First-principles data

Task: estimate the r²SCAN result for tetragonal Ba$_2$CuHgO$_4$ (space group P4/mmm).
Answer: formation energy -1.83 eV atom⁻¹

Q: What does r²SCAN+rVV10 give for trigonal CaEuH$_2$Se (space group P3m1)?
A: The formation energy is -1.30 eV atom⁻¹.

Q: What does r²SCAN give for cubic Ni$_3$SnC (space group Pm$\bar{3}$m)?
A: The formation energy is 0.06 eV atom⁻¹.

Q: What does r²SCAN+rVV10 give for monoclinic BaH$_2$BO$_3$(OH) (space group P2$_1$)?
A: The formation energy is -2.06 eV atom⁻¹.

Q: What does GGA-PBE give for tetragonal K$_4$TiSe$_4$ (space group I$\bar{4}$)?
A: The formation energy is -1.17 eV atom⁻¹.

Task: estimate the GGA-PBE result for EuRe2B6 (space group Cmmm).
Answer: formation energy -0.35 eV atom⁻¹

Task: estimate the r²SCAN result for trigonal Li$_4$CaMgO$_4$ (space group P$\bar{3}$m1).
Answer: formation energy -2.38 eV atom⁻¹

Q: What does GGA-PBE give for hexagonal NdPdSi (space group P6$_3$/mmc)?
A: The formation energy is -0.89 eV atom⁻¹.

Task: estimate the r²SCAN+rVV10 result for tetragonal Li$_5$PS (space group P4/mmm).
Answer: formation energy -1.05 eV atom⁻¹

Q: What does HSE06 give for ScCdSbTe (space group P3m1)?
A: The formation energy is -0.77 eV atom⁻¹.

Q: What does r²SCAN give for trigonal Sc$_3$Al$_2$N$_4$ (space group P3m1)?
A: The formation energy is -1.69 eV atom⁻¹.

Task: estimate the r²SCAN result for monoclinic Zn$_2$(NH$_2$)Cl$_3$ (space group C2).
Answer: formation energy -1.00 eV atom⁻¹